Calculated properties

Calculations on tetragonal Ca₆MoO₈ (space group I4/mmm) with WC yield a density of states within about 0.4 eV of the Fermi level of 0.254 states/eV per atom, a spin polarisation near the Fermi level of 97.56 % and a largest spin moment on one atom of 1.411 μB. Calculations on tetragonal CaNiGa₆ (space group P4/mmm) with hybrid DFT (HSE06) yield a density of states within about 0.4 eV of the Fermi level of 0.232 states/eV per atom. Calculations on Zn substituting for In (site 1 of 5) in Ba2AgIn7 (space group C222) (1 in 21) with AM05 yield a density of states within about 0.4 eV of the Fermi level of 0.395 states/eV per atom. With OFR2, we obtain for Cu2Si (space group P-62m) a density of states within about 0.4 eV of the Fermi level of 0.264 states/eV per atom.